First-principles data

Task: estimate the PET-OMAD-S (machine-learned potential) result for ordered RuCl0.5Br2.5 (Amm2, no. 38) (remark: doubtful: it includes the strain energy of another functional's geometry).
Answer: formation energy per atom -0.46 eV per atom

Q: What does MACE-MPA-0 (machine-learned potential) give for Mo5B6 (Cmmm, no. 65) (-3% biaxial strain in the (001) plane)?
A: The atomic volume is 9.7 Å3/atom.